## bare Si(100) p(2×2) surface with tilted dimers, Si atom (in H8NSi3; bonded to 2 H and N, and to Si of the surface) of reacted trisilylamine (split into H8NSi3 (on Si) and H (on Si)), areal coverage of 0.85 per square nanometer
PBEsol ΔSCF on r2SCAN+rVV10 geometries results
remark: its lab check passed, but had no case like this; other products may be lower
BE(Si 2p3/2) relative to E_vac of the surface prior to adsorption (single-line experimental calibration): 105.83 eV
Si 2p3/2 relative binding energy (substrate line set to zero): 1.49 eV